rhombohedral CoGaO₃ [R-3]
functional: r²SCAN+U
electron effective mass in the ab plane: 2.5 m_0
electron effective mass along c: 1.5 m_0